Simulation summary

| Formula | Symmetry | Case | Functional | Result |
|---|---|---|---|---|
| Ru-Ag compound RuAg | P6_3/mmc | - | MACE-MPA-0 (machine-learned potential) | volume 15.6 Å³ per atom |
| B2 ruthenium monoaluminide | - | lattice fixed to that of RuGa | PBEsol | density of states within about 0.2 eV of the Fermi level 0.839 states/eV per atom; mean Fermi velocity 5.331 10⁵ m/s |
| Fe-Co-Pt compound Fe2CoPt | Cmcm | - | LDA | calculated band gap 0.00 eV |
| K2ClBr | R-3m | - | LDA | mean electron mass 0.38 electron masses |